Simulation summary

transition-state theory on rev-vdW-DF2 on r2SCAN+rVV10 geometries gives one B guest atom on free-standing monolayer 1H-WSe2 with a top-and-bottom pair of V_Se (closest possible) (remark: not checked against measurements; bonds of the sheet break open; only between two bound sites, not for getting free; leaving the opening costs more; rough, by a factor of ten or more; no tunnelling) a log₁₀ of the rate in s⁻¹ of crossing the membrane's permeation barrier from the landing site (T = 25 °C) of 4.3 and a log₁₀ of the rate in s⁻¹ of crossing the membrane's permeation barrier from the landing site (T = 400 °C) of 9.1.

transition-state theory on r2SCAN+rVV10 predicts that one Br atom on free-standing graphene with a single C vacancy whose 3 rim atoms are replaced by N (remark: not checked against measurements; bonds of the sheet break open; the atom probably desorbs more easily than it passes; rough, by a factor of ten or more; no tunnelling) has a log₁₀ of the rate in s⁻¹ of crossing the membrane's permeation barrier from the landing site (T = 25 °C) of -97.3, a log10 ν₀ for crossing through the sheet from the landing site, 25 °C (ν₀ in s⁻¹) of 11.3, a log₁₀ of the rate in s⁻¹ of crossing the membrane's permeation barrier from the landing site (T = 400 °C) of -36.7 and a log10 ν₀ for crossing through the sheet from the landing site, 400 °C (ν₀ in s⁻¹) of 11.4.

transition-state theory on HSE06-D3(BJ) on r2SCAN+rVV10 geometries gives a free-standing 1H-WS2 monolayer with one top-face S monovacancy and a single P atom on the sheet (remark: not checked against measurements; bonds of the sheet break open; new bonds form within the sheet; a lower path may be missing; the atom probably desorbs more easily than it passes; rough, by a factor of ten or more; no tunnelling) a log10(k / s⁻¹) for passage through the sheet from the landing site on approach from above, 25 °C of -99.9 and a log10(k / s⁻¹) for passage through the sheet from the landing site on approach from above, 400 °C of -37.1.

transition-state theory on rev-vdW-DF2 on r2SCAN+rVV10 geometries gives one S atom on free-standing graphene with a 21.8° tilt boundary of pentagons and heptagons (remark: not checked against measurements; bonds of the sheet break open; a lower site may be missing; the atom probably desorbs more easily than it passes; rough, by a factor of ten or more; no tunnelling) a log₁₀ of the rate in s⁻¹ of crossing the membrane's permeation barrier from the landing site (T = 25 °C) of -72.4 and a log₁₀ of the rate in s⁻¹ of crossing the membrane's permeation barrier from the landing site (T = 400 °C) of -25.3.